Compound, Case, Theory, Remark, "out-of-plane d33,f of a substrate-clamped film [pm/V]"
polar orthorhombic ZrO2 (space group 29) with cation-site Nd at 6.25% and compensating O vacancies on 1.56% of the O sublattice, "biaxially strained (-2%) (001) film, one Zr30Nd2O63 special quasi-random supercell, monodomain state, direction 1 the long axis and direction 3 the polar axis, with P measured from fluorite", DFT (r2SCAN), not checked against measurements, -2.60